transition-state theory on r²SCAN+rVV10 run on bare W(110) surface, reaction hexyne → C6H9* + H* (by C-H scission; hexyne = 3-hexyne), 1.13 nm² cell, gas at 10 Pa (remark: this method missed its lab check on sticking probabilities) finished: Arrhenius activation energy referenced to the adsorbed state at 250 °C = 0.41 eV, log10(A / s⁻¹) for the reaction from the adsorbed state at 250 °C = 13.4, lg(k/s⁻¹) for the reaction starting from the adsorbed state, 250 °C = 9.4, common logarithm of the rate coefficient for the reverse process (per second) at 250 °C = 7.1, log10 of the fraction of impinging molecules that react at 250 °C = 0.0
r²SCAN+rVV10 run on hydroxylated low-quartz SiO2(0001) with 9.7 geminal Si-OH per nm², etch step (*O)2SiF(OH) + HF(g) + H2O(g) → (*O)SiF2(OH) + *OH + H2O(g) (HF breaking the Si-O back bond, with H2O as the proton's relay), 1.44 nm² cell (remark: this method missed its lab check on barriers; a higher saddle may lie on the way; the saddle covers only a later part of the step; the saddle covers only part of the step) finished: activation energy of the reverse reaction, measured from the adsorbed products = 0.65 eV
binary-encounter-Bethe (BEB) theory on Hartree-Fock orbitals with an ωB97M-V threshold run on gaseous HfCpH, name: (cyclopentadienyl)hydridohafnium (remark: not checked against measurements; Hartree-Fock's electronic state may differ from DFT's; a ground state's spin is unsure; spin-contaminated; a structure keeps a stray imaginary mode) finished: total ionisation cross section σ_ion for 8 eV electrons = 0.602 Å², total ionisation cross section σ_ion for 10 eV electrons = 1.56 Å², total ionisation cross section σ_ion for 12 eV electrons = 3.16 Å², total ionisation cross section σ_ion for 15 eV electrons = 5.24 Å², total ionisation cross section σ_ion for 20 eV electrons = 8.69 Å², total ionisation cross section σ_ion for 30 eV electrons = 13.2 Å²
r2SCAN run on NiSi (space group Pnma), F trapped at a vacancy of Ni, F next to 2 Si finished: net Bader charge of fluorine = -0.99 e, fluorine atomic volume V from Bader partitioning = 9.6 Å3
r²SCAN+rVV10 run on 2×1-reconstructed (100) face of germanium with each row consisting of identically oriented OH–Ge–Ge–H dimers, band of the antisymmetric N-C stretch of CH3 bonded to N (mixed with the skeletal bend at Hf bonded to three N and O; 3 modes per cell) at the reacting site after the step O-H* + Hf(NMe2)4 → O-Hf(NMe2)3* + HNMe2, 1.3 nm² cell (remark: the product may have lower forms) finished: lower end of the band's harmonic frequency range = 1170 1/cm, highest harmonic normal-mode frequency within the band = 1181 1/cm
RPBE-D3//r²SCAN+rVV10 run on pyridine adsorbed on chlorinated monoclinic HfO2(-111), with 2.3 terminal Cl and 6.9 bridging Cl per nm², coverage 0.76 per nm², intact (remark: not checked against measurements) finished: ΔE_ads (negative means binding) = -0.44 eV
r2SCAN run on InGaZnO4 in the amorphous state, Ga atom (neighbours O at 1.82, 1.83 and 1.84 Å; H at 1.60 Å; nearest metal Ga at 2.84 Å; 1.6 Å from the defect) at an O vacancy holding one H (charge -1; as H on metal; the missing O was bonded to 1 Ga and 2 Zn; nearest metals Zn at 1.9 Å, Ga at 2.0 Å, Zn at 2.1 Å, Ga at 2.6 Å and Zn at 2.9 Å) (remark: not checked against measurements; a learned potential made the glass; metals trap two of the electrons, and in HSE06 such forms are almost never as stable as charge +1; includes a lasting rearrangement of the glass; without the cell's charged background, about 0.2 eV higher per unit of positive charge; with the core hole its sign may differ) finished: initial-state Ga 1s core-level shift (CLS) from the mean Ga binding energy in the defect-free film = 0.10 eV, defect-induced initial-state shift in the Ga 1s binding energy of the same atom = 0.25 eV
r²SCAN with semicore states run on amorphous In-Ga-Zn oxide (In:Ga:Zn = 4:2:3), O atom (bonded to 2 In and 2 Zn at 2.00 to 2.19 Å), defect-free, quenched sample 5 (remark: such values missed their lab check; a learned potential made the glass) finished: electric quadrupole coupling constant C_Q of the O-17 nucleus = 2.50 MHz
r2SCAN run on 4H-SiC (space group P63mc), complex of an interstitial H atom and a C vacancy defect (H_i–v_C), 4H polytype, charge +3, on the C site with 4 Si at 1.89 Å (remark: the vacancy's electrons may be shared out unevenly) finished: QTAIM charge of a single Si atom 1.9 Å away from the defect centre = 2.60 e, ⟨q_Bader⟩ over 2 Si atoms at 2.2 Å from the defect centre = 2.53 e, QTAIM charge of a single Si atom 2.4 Å away from the defect centre = 2.61 e, QTAIM charge of a single C atom 2.9 Å away from the defect centre = -2.70 e, ⟨q_Bader⟩ over 3 C atoms at 3.0 Å from the defect centre = -2.70 e, ⟨q_Bader⟩ over 3 C atoms at 3.1 Å from the defect centre = -2.70 e
BEEF-vdW on rev-vdW-DF2 geometries run on pristine Ni(111), ordered monolayer of the thiol C2H6S (R-SH → RS* + ½ H2, R = ethyl), 5.5 molecules per nm², 2 per cell (remark: this kind of calculation missed its lab check; such changes were mostly too negative) finished: WF shift vs. uncoated substrate = -1.51 eV
ωB97M-V/C-PCM//B3LYP-D4 run on aqueous reaction with reactants Si(NH2)3(NHSiH3) and H2O and products SiH3(NH2) and Si(OH)(NH2)3, undissociated molecules at 1 mol/L in pure water, no explicit solvent (remark: checked against only a few measurements) finished: reaction Gibbs energy Δ_rG at 25 °C = -43.5 kJ mol⁻¹
HSE06 on r²SCAN+rVV10 geometries run on wurtzite-type Ga0.75Sc0.25N with lanthanum substituted on 8.33% of the cation sites, stress-free, one quasi-random Ga32Sc12La4N48 cell, lowest unconstrained path found for polarization reversal in 48 formula units finished: computed bandgap (at the transition state) = 2.78 eV
PBEsol (partly with r²SCAN force constants) + T-matrix and Boltzmann transport run on C (space group Fd-3m), substitutional O dopant (O_C), neutral, 2 unpaired electrons (remark: the same calculation in r2SCAN missed its lab check; leaves out scattering by the defect's spin or reorientation; from a small supercell, whose images affect the defect strongly) finished: defect density required to reduce the lattice thermal conductivity by 10% at room temperature = 2.5e+18 cm^-3, defect density required to reduce the lattice thermal conductivity by 50% at room temperature = 3.8e+19 cm^-3
LAK run on LaMg2Ni (space group Cmcm), r2SCAN structure, axes a < c < b finished: Fermi velocity averaged over the Fermi surface = 4.15 ×10⁵ m/s
r²SCAN+rVV10 run on P21/c Hf0.5Zr0.5O2 with 6.25% of the cations replaced by Ce, clamped to the polar phase's (111) plane at +3% biaxial strain, in its own lowest orientation, one quasi-random Hf15Zr15Ce2O64 cell finished: mean Bader charge on Ce atoms = 2.41 e, mean Bader charge on Hf atoms = 2.72 e, mean Bader charge on Zr atoms = 2.68 e, mean Bader charge on O atoms = -1.34 e
rev-vdW-DF2 run on CH3CHCHC_ads on molybdenum (110) finished: Bader net charge Q_ads = -1.22 e, adsorption-induced work function change at a coverage of one adsorbate per 1.12 nm² = -0.47 eV, ω_max of the adsorbate (harmonic) = 3016 1/cm